Crystal & Space group & Method & Result \\
\hline
Ca$_{2}$InIrO$_{6}$ & P2$_{1}$/c, #14 & DFT (r2SCAN) & In quadrupolar coupling constant C$_{Q}$ (absolute value) 123 MHz; highest In NQR frequency 19.7 MHz \\
HfZr$_{2}$InB & P4/mmm, #123 & DFT (r2SCAN) & EFG tensor eigenvalue V$_{zz}$ for Hf -62.6 ×10²¹ V/m²; η of the EFG at Hf 0.00; Hf quadrupolar coupling constant C$_{Q}$ (absolute value) 5100 MHz; highest Hf NQR frequency 1093 MHz; EFG tensor eigenvalue V$_{zz}$ for Zr -25.0 ×10²¹ V/m²; η of the EFG at Zr 0.03 \\